crystal  symmetry  case  functional  remark  result  measured
orthorhombic Ca2Si  No. 62  -  r2SCAN+rVV10 with independent particles and HSE06's gap, where absorption reaches 1 per μm  0.44 eV above the gap  optical absorption edge taken at α = 1 μm⁻¹ 1.11 eV  -
Gd2W4O15  P21/c  -  Boltzmann equation in r2SCAN+U  without scattering by spins  ratio of κph along the most conductive direction to that along the least conductive (300 K, Boltzmann equation, r²SCAN+U) 1.45; lowest directional κL at 300 K (r2SCAN+U, phonon BTE) 0.81 W m-1 K-1; directionally averaged κL at 300 K (BTE, r2SCAN+U) 1.04 W m-1 K-1; r2SCAN+U direction-averaged lattice thermal conductivity κL for 20 nm grains at 300 K 0.732 W m-1 K-1  -
NiY5S4  No. 12  -  phonons alone in r2SCAN, at 300 K  -  electronic mean free path ℓ at T = 300 K from r²SCAN, with any spin–orbit coupling correction included 3.9 nm; ρph(300 K) 85.84 micro-ohm cm  -
rock-salt HfC  No. 225  -  r²SCAN  -  resistivity ρ at 300 K 13.0 micro-ohm cm  resistivity = 37 μΩ cm (cubic (A1))
Sc2YTe4  No. 12  (20-1) surface plane  r2SCAN+rVV10  -  WF 4.01 eV  -
NiYC2  No. 38  -  r²SCAN  -  middle principal plasma frequency normalised by the highest 0.56; solar absorptance of a flat surface 58 %; visible light transmission (VLT) at 10 nm film thickness 35 %; −Re(ε)/Im(ε) at a wavelength of 633 nm 0.00; reflectivity R(λ = 633 nm) 44 %; reflectance contrast between polarisations at 633 nm 22 points  -
KIrSe2  R-3m  -  G0W0 from r2SCAN (with r2SCAN's spin-orbit coupling added)  -  theoretical Eg^dir (G0W0+SOC) 1.87 eV; theoretical difference between the direct and fundamental band gaps (G0W0+SOC) 0.14 eV  -
Sc4BS3  R-3m  spin-orbit: if heavy  isotropic Eliashberg theory in r2SCAN  -  r2SCAN superconducting transition temperature from isotropic Eliashberg theory including any spin-orbit correction 12.9 K  -
Nb4AgKP2S20  No. 1  -  HSEsol  without LO-TO splitting  highest Γ-point phonon frequency 632 1/cm  -
Hf3Sc2N4  No. 164  -  r²SCAN  -  net magnetic moment μ 0.00 μB/atom  -
Mo3B2  No. 127  -  r2SCAN with the coupling to phonons  -  linear specific heat coefficient γel (r2SCAN, incl. any SOC correction) 8.96 mJ/(mol K²)  -
Zn4MgSe5  No. 36  -  r²SCAN  -  incompressibility 61 GPa  -